At the DFT (LDA) level, P42/nmc-phase HfO2 whose cation sites are 6.25% Er and whose O sites are 1.56% vacant, the vacancies compensating the dopant (σ = 0, single SQS configuration, Hf30Er2O63) (remark: the same calculation in r2SCAN+rVV10 missed its lab check) shows a relative energy (polar Pca2_1 phase = 0) of 26.8 meV per formula unit. According to HSE06 on r²SCAN+rVV10 geometries, monoclinic (P21/c) Hf0.5Zr0.5O2 with Lu on 3.12% of the cation sites and Ta on 3.12% of the cation sites (stress-free, one quasi-random Hf15Zr15LuTaO64 cell) (remark: not checked against measurements) has a relative energy (polar Pca2_1 phase = 0) of -63.1 meV per formula unit. At the r²SCAN+rVV10 level, antipolar orthorhombic Pbca HfO2 with an antimony cation fraction of 18.8% and a compensating oxygen-vacancy concentration of 4.69% of O sites (σ = 0, single SQS configuration, Hf26Sb6O61) (remark: not checked against measurements; a more distorted form of the stress-free antipolar phase is lower) shows a relative energy (polar Pca2_1 phase = 0) of 17.2 meV per formula unit. At the DFT (LDA) level, monoclinic (P21/c) HfO2 with La on 3.12% of the cation sites and F on 1.56% of the anion sites (stress-free, one quasi-random Hf31LaO63F cell) (remark: not checked against measurements) shows a relative energy (polar Pca2_1 phase = 0) of -40.5 meV per formula unit. At the r²SCAN+rVV10 level, the antipolar Pbca phase of Hf0.5Zr0.5O2 with Ga and Ta substituted on 12.5% and 12.5% of the cation sites, respectively (σ = 0, single SQS configuration, Hf12Zr12Ga4Ta4O64) (remark: not checked against measurements) shows a relative energy (polar Pca2_1 phase = 0) of 12.5 meV per formula unit. At the HSE06 on r²SCAN+rVV10 geometries level, Zn-doped m-ZrO2 (P21/c), 3.12 cat% Zn, with 1.56% compensating O vacancies (σ = 0, single SQS configuration, Zr31ZnO63) (remark: not checked against measurements) shows a relative energy (polar Pca2_1 phase = 0) of -62.8 meV per formula unit. According to DFT-r2SCAN, Ge-doped t-Hf0.5Zr0.5O2 (P42/nmc) with 3.12% cation substitution and 3.12% of O sites vacant, the vacancies left uncompensated (σ = 0, single SQS configuration, Zr16Hf15GeO62) (remark: the same calculation in r2SCAN+rVV10 missed its lab check) has a relative energy (polar Pca2_1 phase = 0) of 28.2 meV per formula unit. At the DFT (LDA) level, antipolar orthorhombic (Pbca) HfO2 with Zr on 75% of the cation sites, with the dopants filling adjacent cation planes in turn, normal to the polar phase's c axis (stress-free, Zr24Hf8O64 cell) (remark: not checked against measurements) shows a relative energy (polar Pca2_1 phase = 0) of -14.5 meV per formula unit. According to r²SCAN+rVV10, Y-doped m-HfO2 (P21/c), 18.8 cat% Y, with 4.69% compensating O vacancies (σ = 0, single SQS configuration, Hf26Y6O61) (remark: not checked against measurements; the polar phase is strongly distorted) has a relative energy (polar Pca2_1 phase = 0) of 0.6 meV per formula unit. At the DFT (LDA) level, monoclinic (P21/c) ZrO2 with La on 12.5% of the cation sites and Nb on 12.5% of the cation sites (stress-free, one quasi-random Zr24La4Nb4O64 cell) (remark: not checked against measurements; the polar phase is strongly distorted) shows a relative energy (polar Pca2_1 phase = 0) of 8.7 meV per formula unit. According to r²SCAN+rVV10, P42/nmc-phase Hf0.5Zr0.5O2 whose cation sites are 18.8% Er and whose O sites are 4.69% vacant, the vacancies compensating the dopant (σ = 0, single SQS configuration, Hf13Zr13Er6O61) (remark: this method missed its lab check; the polar phase is strongly distorted; a more distorted form of the stress-free polar phase is lower; the tetragonal cell is distorted, and is tetragonal only on average; nearer to cubic than to tetragonal) has a relative energy (polar Pca2_1 phase = 0) of -71.3 meV per formula unit. At the r²SCAN+rVV10 level, P42/nmc-phase ZrO2 whose cation sites are 3.12% Sr and whose O sites are 1.56% vacant, the vacancies compensating the dopant (σ = 0, single SQS configuration, Zr31SrO63) (remark: this method missed its lab check) shows a relative energy (polar Pca2_1 phase = 0) of 18.5 meV per formula unit.